DFT results

- amorphous SiO2 bearing 4.1 OH groups per square nanometer, surface O atom (bonded to H and Si, and to Hf of the adsorbate; 0.7 Å below the adsorbate-free surface's top heavy atom) beside the adsorbed product of the step O-H* + O-Hf(OH)3* → (O)2Hf(OH)2* + H2O (earlier: HfCl4 binds at O-H and loses Cl as HCl, then H2O replaces the grafted group's Cl with OH, releasing HCl (three times)), coverage = 0.69/nm2: HSE06 ΔSCF on r²SCAN+rVV10 geometries (remark: its lab check passed, but had no case like this; one small patch, and a learned potential made the glass; the surface is metastable, as it has a lower form; the product may have lower forms) O 1s core-electron binding energy (CEBE) from the adsorbate-free substrate's vacuum level on a scale anchored to one measured line 539.69 eV, O 1s binding energy shift relative to the substrate peak 1.52 eV
- pre-reaction complex of the gas-phase ligand exchange ScBr3 + Si2H6 → ScHBr2 + SiH3SiH2Br, S = 0: r²SCAN-D4//ωB97X-D3(BJ) (remark: not checked against measurements) relative enthalpy at 298 K (vs. separated reactants) -47.5 kJ mol⁻¹
- low-density a-InGaZnO4 (ρ = 5.24 g/cm³), O atom (bonded to 3 In and 1 Ga; 2.76 Å from the defect) at interstitial H (charge -1; as a hydroxyl; nearest metals Zn at 2.4 Å, In at 2.6 Å, In at 3.0 Å, Ga at 3.2 Å and Ga at 3.2 Å): LAK on r²SCAN geometries (remark: such values missed their lab check; a learned potential made the glass; metals trap two of the electrons, and in HSE06 such forms are almost never as stable as charge +1; includes a lasting rearrangement of the glass) C_Q (e²qQ/h) of ¹⁷O -2.93 MHz
- the reaction AlH(CH3)I* → AlHI* + CH3* on Al-terminated Al3Ta(110): rev-vdW-DF2 (remark: the saddle has no imaginary mode on a rigid slab) Al-C bond length in the transition state (breaking bond) 3.49 Å, total net Bader charge of the adsorbed species in the TS geometry -1.31 e, zero-point energy correction to the forward activation energy -0.04 eV
- SiCl2CH3 adsorbed on Si-terminated PtSi(011) (axes b < a < c): rev-vdW-DF2 minimum Si(ads)-Si(surf) bond distance 2.35 Å, adsorbate C–H bond length 1.10 Å, adsorbate C–Si bond length 1.86 Å, adsorbate Si–Cl bond length 2.08 Å
- clean Si(001)-2x1, rebonded SB-stepped, reaction SiH3CH3(g) → SiH2CH3* + H* (dissociative adsorption) at two neighbouring rebonded atoms at a step's foot (bare Si and bare Si), 4.73 nm² slab cell: r²SCAN+rVV10 (remark: this method missed its lab check on barriers; the steps were kept buckled, though a level form with spins is lower in some methods) relative energy of the transition state (zero = separated reactants) -0.40 eV
- a perfect crystal of hcp Ru, pulled normal to (10-12) at 0 K with the lateral lattice held and no shear, in its smallest cell, which allows no slip, tension positive: r2SCAN tensile stress at 0% strain 0.0 GPa, tensile stress at 3% strain 16.4 GPa, tensile stress at 6% strain 28.7 GPa, tensile stress at 9% strain 36.7 GPa, tensile stress at 12% strain 40.6 GPa, tensile stress at 13.5% strain 40.9 GPa
- amorphous Al2O3 with 7.2 OH per nm², reaction O-H* + MoCl5 → O-MoCl4* + HCl at a full inhibitor layer of phenol (bound by phenol + OH* → C6H5O* + H2O; 3.6 per nm²), 1.11 nm² cell: HSE06-D3(BJ)//r²SCAN+rVV10 (remark: not checked against measurements; from a constrained structure, not a true saddle; its electronic state is in doubt; one patch of a glass that a learned potential made; the slab has a lower form) ΔETS (vs. separated reactants) 1.74 eV, Ea from the adsorbed state 2.51 eV, shift of the transition-state energy by the inhibitor, inhibited less uninhibited surface, each at its best site 3.19 eV